Calculated properties

Compound & Space group & System & Functional & Remark & Result & experiment \\
\hline
10H-ZnS & P63mc & - & PW91 & - & calculated direct gap E_g,dir 2.201 eV & ZnS (β, F-43m): band gap 3.6 eV (0 K) \\
B1 rubidium chloride & - & - & GW (G0W0 from PBE) & - & calculated bandgap energy 7.9 eV & band gap 8.2 eV (rocksalt, 80 K, direct, Γ15(3/2)-Γ1 interband threshold, optical absorption) \\
L12 scandium trialuminide & - & - & DFT (PBE) & - & polycrystalline Poisson's ratio ν (Hill average) 0.185; longitudinal sound velocity v_l (polycrystalline) 7.670 km/s; transverse sound velocity v_t of the polycrystalline aggregate 4.768 km/s; θ_D^el 605.4 K & Poisson's ratio 0.22 (L1_2, 298 K) \\
CsKTeCl6 & F-43m & -2% uniaxial deformation along [110] & DFT (PBE) & doubtful & electron band mass 0.67 mₑ & - \\
Ru2PtNiGe4 & Pm & -1% uniaxial deformation along [100] & AM05 & - & DOS within ~0.4 eV of E_F 0.445 states/eV per atom & - \\
ScGaAl2Sb4 & Cm & - & r2SCAN meta-GGA & - & atomic volume 31 Å³ per atom & - \\
Bi8Se3Te & P3m1 & - & r²SCAN+D3(BJ) & - & length of lattice vector a 4.266 angstrom; unit-cell parameter c 24.20 angstrom; ρ 8.866 g/cc; average nearest-neighbor distance 3.017 angstrom & - \\
MoReTe4 & P-6m2 & at a pressure of 4.5 GPa & LDA (VWN) & - & magnetic moment 0.0 μB/atom & - \\